[r²SCAN ΔSCF] α-aluminium oxide (space group #167), complex of Cl on the O site and a H interstitial defect, charge +2, atom: O with 1 H at 0.99 Å and 3 Al at 1.86 to 2.10 Å, 1.0 Å from the defect (remark: such values missed their lab check): core-level O 1s binding-energy shift (relative to the perfect crystal) = 2.27 eV, initial-state part of the O 1s shift (relative to the perfect crystal) = 2.01 eV, final-state (screening) part of the O 1s shift (relative to the perfect crystal) = 0.26 eV
[PBEsol ΔSCF on r²SCAN+rVV10 geometries] pristine copper (111) substrate, O atom (in OH; bonded to H, and to 2 Cu of the surface) of reacted H2O2 (split into 2 × OH (on Cu)), adsorbate coverage of 1.14 per nm² (remark: not checked against measurements; other products may be lower): core-level O 1s binding-energy shift (relative to O bonded to H and O in gaseous H2O2, after adding the adsorbate-free surface's work function) = -5.39 eV